Formula; Symmetry; Case; Theory; Remark; Result
MnRh6Sn; P4/mmm; -; r2SCAN + SOC; -; "Mn orbital moment for magnetization along the b axis 0.028 μB; μ_orb of Mn (spins ∥ a) 0.029 μB"
TiNbPt2; P4/mmm; -; DFT-r2SCAN; -; "Nb quadrupolar coupling constant CQ (absolute value) 6.81 MHz; highest pure quadrupole resonance frequency of niobium 1.14 MHz; EFG tensor eigenvalue Vzz for Pt -10.3 ×10²¹ V/m²; asymmetry parameter η of the Pt EFG tensor 0.00"
Sc3Ni8Pt; R3m; -; DFT-r2SCAN; -; "EFG tensor eigenvalue Vzz for Pt 1.08 ×10²¹ V/m²; asymmetry parameter η of the Pt EFG tensor 0.00"
BaAuAs2; Cmcm; -; r2SCAN+rVV10; -; "EFG tensor eigenvalue Vzz for Au -3.79 ×10²¹ V/m²; asymmetry parameter η of the Au EFG tensor 0.22"
TlPt2Se3; P-3m1; Se vacancy; DFT-HSE06; -; "(0/−) acceptor level above the valence band 0.71 eV; (0/−) acceptor level below the conduction band 0.28 eV; (−/2−) double acceptor level above the valence band 0.92 eV; (−/2−) double acceptor level below the conduction band 0.07 eV"
CaPt4In6; I-42m; -; DFT-r2SCAN; -; "EFG tensor eigenvalue Vzz for Pt 12.9 ×10²¹ V/m²; asymmetry parameter η of the Pt EFG tensor 0.60"
CrOF; Cmcm; -; r2SCAN + SOC; -; "magnetocrystalline anisotropy K 0.017 MJ/m³; magnetic anisotropy ΔE 0.0041 meV per magnetic atom"
Ca2GaTaO6; P21/c; holes; HSE06 + SOC; The holes are so heavy that they may hop rather than move in bands, which the calculation assumes; "S (600 K, doping 1e+18 cm⁻³) 878 μV/K; S (600 K, doping 1e+19 cm⁻³) 679 μV/K; S (600 K, doping 1e+20 cm⁻³) 481 μV/K; S (600 K, doping 1e+21 cm⁻³) 286 μV/K"
Y2Co12P7; P-6; -; r2SCAN + SOC; -; "magnetocrystalline anisotropy K -0.055 MJ/m³; magnetic anisotropy ΔE -0.0094 meV per magnetic atom"
Mg4CdS5; P3m1; electrons; r2SCAN + SOC; -; "S (900 K, doping 1e+18 cm⁻³) -452 μV/K; S (900 K, doping 1e+19 cm⁻³) -255 μV/K; S (900 K, doping 1e+20 cm⁻³) -74 μV/K"
ordered Zr0.75Ti0.25O2; I-42m; substitutional niobium on the titanium site (NbTi), in the growth limit that most favours this defect; r2SCAN with HSE06 band edges; further charges may be stable; "defect formation energy of the +1 charge state for EF at the valence band edge -3.57 eV; defect formation energy of the 0 charge state for EF at the valence band edge 0.79 eV"
TaMn4Ni15; P4/mmm; -; r2SCAN + SOC; -; "Ta orbital magnetic moment (spin quantization axis along c) 0.005 μB; μ_orb of Ta (spins ∥ a) 0.008 μB"
Rb2MoO2S2; C2/c; at 300 K; r2SCAN+rVV10; -; heat-capacity-weighted relative anharmonic linewidth (% of phonon frequency) 3.0
B-type scandia; -; native scandium interstitial (Sc_i), in the growth limit that most favours this defect; r2SCAN with HSE06 band edges; -; E_form (EF at midgap) -1.36 eV
Yb3Si5 on ZnTe(110); -; -; DFT-r2SCAN; -; interfacial energy -0.27 J m-2
CsRb3Au6S5; P31m; -; r2SCAN+rVV10; -; "EFG tensor eigenvalue Vzz for Au -51.5 ×10²¹ V/m²; asymmetry parameter η of the Au EFG tensor 0.08; Au quadrupolar coupling constant CQ (absolute value) 682 MHz; highest pure quadrupole resonance frequency of gold 341 MHz"